With PET-OMAD-S (machine-learned potential), we obtain for ordered Mg0.5Cd0.5Te [Amm2] a cell volume per atom of 33.8 Å³/atom.